- Ta₂S₅ (P2₁/m): r2SCAN+rVV10 formation energy -1.0 eV per atom
- ZrGdO₄ (Pbam): r2SCAN+rVV10 density 7.41 g cm⁻³, decomposition energy ΔEd (compound minus competing phases) -3 meV per atom, atomisation energy per atom 7.12 eV per atom
- Ca3O2 (P-3): DFT-r2SCAN calculated E_gap 0.0 eV
- Ni₄ScP₂ (R3̄m), (011̄8) surface plane, ISPIN = 1: DFT-r2SCAN E_surf 1.6 J m⁻²
- WTa₃ (Pm3̄n): DFT-r2SCAN density 16.97 g cm⁻³, decomposition energy ΔEd (compound minus competing phases) 82 meV per atom, atomisation energy per atom 7.94 eV per atom, electronic density of states at the Fermi level N(EF) 1.22 per eV per atom
- HfGeAs₂ (Cmcm): r2SCAN+rVV10 formation energy -0.6 eV per atom
- RbTc4O8 (I4/m), double counting: following, bands: r2scan, kelvin: 600: r2SCAN+DMFT at 600 K, paramagnetic paramagnetic DMFT band gap 0.0 eV, DMFT local moment m_loc on long timescales 2.28 Bohr magnetons, DMFT instantaneous local magnetic moment 2.59 Bohr magnetons
- In₃CaGe₄ (P2₁/m): DFT-r2SCAN magnetic moment 0.0 Bohr magnetons per atom